| Formula | Symmetry | System | Method | Remark | Result |
|---|---|---|---|---|---|
| rutile TiO2 with 1 Ca for Ti and 2 interstitial H in 16 formula units | - | lowest arrangement found, stress-free, space group P1, the ideal rutile cell's axes a ≤ b | r2SCAN+rVV10 | not checked against measurements; the rutile cell can't hold a distortion that may lower it; undoped rutile TiO2 comes out much too soft; includes local shifts around the defects | average polar shift of Ti in the a direction 0.004 Å; average polar displacement of Ti along b 0.028 Å; average polar displacement of Ti along c 0.001 Å; formal-charge ionic polarization 5.4 μC cm⁻² |
| reaction Me-amd* → CH3NC(CH3)NCH2* + H* on Ni/Si-terminated NiSi(111) | - | Me-amd: N,N'-dimethylacetamidinate | optB88-vdW//rev-vdW-DF2 | the same calculation in rev-vdW-DF2 missed its lab check | intrinsic activation energy of the surface step, from the adsorbed reactant 1.37 eV |
| H-covered Si(001)-2×1 with unrebonded SB steps | - | reaction SiHCl(g) + H* → SiH2Cl* (insertion in a surface bond) at a surface Si atom at a step's edge, 4.73 nm² cell | HSE06-D3(BJ)//r2SCAN+rVV10 | not checked against measurements | activation barrier from the adsorbed state 0.18 eV; apparent activation energy (TS relative to the separated reactants) -0.78 eV; reverse barrier 1.74 eV |
| alpha-quartz SiO2 | P3221 | C on Si's site next to F on O's site, in its lowest form at each charge | DD-r2SCAN | the supercell may bias an open shell's anisotropy; not checked against measurements | strain derivative of the formation energy in charge state 0 under tensile biaxial strain in the (001) plane -2 meV/%; strain derivative of the defect formation energy for uniaxial stress along [100] (tensile strain positive), charge state 0, minimum over defect orientations -21 meV/%; strain derivative of the defect formation energy for uniaxial stress along [100] (tensile strain positive), charge state 0, maximum over defect orientations 25 meV/% |
| O adatom on Rh(111) precovered with 11.9 O atoms per nm² | - | 1.01 nm² surface supercell | r2SCAN+rVV10//rev-vdW-DF2 | the same calculation in rev-vdW-DF2 missed its lab check on clean surfaces; the slab's lower magnetic state isn't used | formation energy w.r.t. H2O(g) + H2(g) 1.37 eV; adsorption energy penalty vs. the clean surface (positive = weaker binding) 1.21 eV |
| clean Ir(111) | - | etch step XeF2(g) → F (on 1 Ir) + XeF (on 1 Ir) (XeF2 breaking its Xe-F bond), surface unit cell of 1.02 nm² | r2SCAN+rVV10 | - | ZPE correction to the reaction energy (separated reactants → product) 0.00 eV |
| gaseous OsOCl3 | - | name: trichlorooxoosmium | B2GP-PLYP-D3(BJ)//ωB97X-D3(BJ) | not checked against measurements | vertical ionization potential 9.25 eV; IE_ad 9.09 eV; electron affinity (vertical) 2.83 eV; adiabatic EA 3.17 eV; anion VDE 3.25 eV |
| the reaction NiCp(NO)(g) + 4 SiH3Cl(g) → NiSi2(s) + 2 SiCl2(g) + 2 C2H2(g) + CO(g) + 5 H2(g) + NH3(g) | - | - | ωB97M-V with measured sublimation enthalpies and rev-vdW-DF2's formation energy of the solid | this method missed its lab check | reaction enthalpy at 298 K 1.75 eV |
| H interstitial in amorphous In-Zn-O (In:Zn = 2:1) | - | +1 charge state, OH with O bonded to In×3 (2.21/2.25/2.45 Å), d(H···O) = 2.27 Å to the next O | r²SCAN | a learned potential made the glass; this method's wavenumbers just missed their lab check | harmonic O-H stretching frequency 3573 cm⁻¹; O-H bond length 0.975 Å; net charge on H by Bader partitioning 0.58 e |
| SiO2 on strained Si0.5Ge0.5(001), lattice-matched in-plane to Si | - | Si dangling bond (backed by two Si and one Ge, a model of the Pb1 centre) near the interface, 1.0 Å into the Si0.5Ge0.5 from interface 1, total charge +1, reaction: Si-H → bare Si + H in a nearby bond | HSE06 | one path at one site in one model; this method missed its lab check | energy of the transition state relative to the neutral passivated site alone and a hole at the valence edge of Si0.5Ge0.5 2.74 eV; energy of the final state relative to the neutral passivated site alone and a hole at the valence edge of Si0.5Ge0.5 2.13 eV |
| calcium-doped Hf0.5Zr0.5O2 in the polar Pca2_1 phase, Ca on 6.25% of cation sites with compensating V_O on 3.12% of O sites | - | film orientation (111), biaxial strain -2%, alloy model: one Hf15Zr15Ca2O62 SQS, domain state: single, tensor axes: 1 = long axis, 3 = P direction from the fluorite reference | r2SCAN+rVV10 | not checked against measurements | effective piezoelectric coefficient d33,f of a clamped film along the film normal -4.79 pm/V |
| wurtzite AlN doped with Si (6.25% of cation sites), charge-compensated by cation vacancies (2.08% of cation sites) | - | (0001) film, εxx = εyy = -2%, single SQS cell (Al44Si3N48), single ferroelectric domain | PBEsol | the same calculation in r2SCAN+rVV10 missed its lab check | effective piezoelectric coefficient d33,f of a clamped film along the film normal 3.13 pm/V |